DFT results

With r²SCAN, we obtain for Cs2AuCl [Cmcm] a volume of 42 Å³/atom.
Calculations on BaSrTlTaO$_{6}$ [F$\bar{4}$3m, no. 216] with r²SCAN yield a mean electronic relative permittivity of 4.649, a long-wavelength refractive index (mean over directions) of 2.156 and a birefringence (extraordinary less ordinary index) of 0.000.
Calculations on SiO$_{2}$ [C222$_{1}$, no. 20] (shear strain of +1.2% between the [100] and [010] directions) with r²SCAN yield a lowest optical phonon at the zone centre (negative if imaginary) of 52.13 cm⁻¹, a mean electronic relative permittivity of 2.153 and a long-wavelength refractive index (mean over directions) of 1.467. Measurements on unstrained SiO2 (amorphous) find an electronic permittivity of 2.13 (293 K, square of refractive index). Measurements on unstrained SiO2 (quartz, P3121) find a refractive index of 1.544 (at 589 nm, birefringent).
Calculations on Fe$_{3}$Ir$_{4}$Ga [P4/mmm, no. 123] with optB88-vdW yield a net magnetic moment of 1.5 μB/atom.